## cubic AlMo3 (space group #223), vacancy-assisted Cu migration, on Mo's site, paired with a vacancy of Mo
DFT-r2SCAN results
remark: not checked against measurements
solute–vacancy binding enthalpy at 0 K (positive when the pair is bound): 0.73 eV

## two-step tungsten thermal ALD on a W(110) substrate with a WBr5–AlH3(N(CH3)3) pulse sequence, doses: 10 Pa for 2 s then 100 Pa for 10 s, with 5 s purges
a mean-field microkinetic model on RPBE//rev-vdW-DF2 (worse than guessing on published processes) results
remark: this model missed its lab check; saturation is unsure, as dense layers rebuild the surface; the cycles deposit an excess of the co-reactant's metal, off the film's composition; the co-reactant alone keeps depositing its own metal
net growth per cycle (GPC) of W at 200 °C: 20 atoms/nm²